DFT results

Task: estimate the EAM (force field) result for L12 Au₃Ni (Pm3̄m).
Answer: softest optical mode frequency at q = 0 (negative if unstable) 82.92 cm⁻¹

Task: estimate the GLLB-SC result for SiO2 (C2) (remark: doubtful).
Answer: directional harmonic mean hole mass ⟨1/m_h*⟩⁻¹ 5.884 m_0

Q: What does WC give for Mg3ZnS3Se (Pmm2) (-2% biaxial strain in the (001) plane)?
A: The E(ε) − E(0) is 3.124 meV/atom and the average of the two in-plane principal stresses (tension taken as positive) is -1.129 GPa.

Q: What does r2SCAN meta-GGA give for hexagonal hafnium diboride (-0.8% uniaxial strain along [0001])?
A: The density of states within about 0.2 eV of the Fermi energy is 0.097 states/eV per atom, the E(ε) − E(0) is 0.847 meV/atom and the σ_uniaxial (tensile > 0) is -3.305 GPa.

Q: What does SevenNet-0 (machine-learned potential) give for FeNi₆Pt (Cmmm) (remark: without LO-TO splitting)?
A: The highest optical phonon frequency at Γ is 260 cm⁻¹.

Task: estimate the r2SCAN meta-GGA result for Si₄Ti₃Zr (Pm).
Answer: cell volume per atom 15.5 Å3/atom

Task: estimate the AM05 result for Al₁₀MoNi (P312) (-1.5% biaxial strain in the (0001) plane).
Answer: cell volume per atom 14.6 Å3/atom

Task: estimate the DFT (PBE) result for AlNiS₇Y₃ (P6₃) (spins alternating (0001) planes).
Answer: cell volume per atom 20.3 Å3/atom

Task: estimate the DFT (PBEsol) result for AlMgO₄Sc (R3m) (+1.6% uniaxial strain along [11-20]).
Answer: E(ε) − E(0) 1.528 meV/atom and σ_uniaxial (tensile > 0) 2.968 GPa

Q: What does PBE0 give for silicon diselenide (P3₁21)?
A: The calculated energy gap is 3.04 eV.
Measurements on SiSe2 (phase not stated) find a band gap of 2.4 eV.

Task: estimate the DFT-LDA result for AlIn₃Sb₄ (Cm).
Answer: cell volume per atom 32.3 Å3/atom

Q: What does PBEsol+D3(BJ) give for a 2D form of AsClMgZn (+1% biaxial strain in its plane) (remark: doubtful)?
A: The EA is 4.33 eV.

Q: What does GFN1-xTB (tight binding) give for W3ReS2Se6 (Pm) (+1% biaxial strain in the (001) plane)?
A: The density of states within about 0.4 eV of the Fermi energy is 0.229 states/eV per atom, the E(ε) − E(0) is 2.213 meV/atom and the average of the two in-plane principal stresses (tension taken as positive) is 1.657 GPa.

Q: What does SevenNet-l3i5 (machine-learned potential) give for Hf₃O₈Zr (P4̄3m)?
A: The cell volume per atom is 11.2 Å3/atom.

Q: What does DFT (PBEsol) give for BaTiO3 (Pm-3m) (on the lattice of PbTiO3) (remark: doubtful)?
A: The directional harmonic mean hole mass ⟨1/m_h*⟩⁻¹ is 1.114 m_0.

Task: estimate the MEAM (force field) result for FeMnNi₆ (P4/mmm) (-0.75% biaxial strain in the (001) plane).
Answer: E(ε) − E(0) 0.996 meV/atom and average of the two in-plane principal stresses (tension taken as positive) -1.913 GPa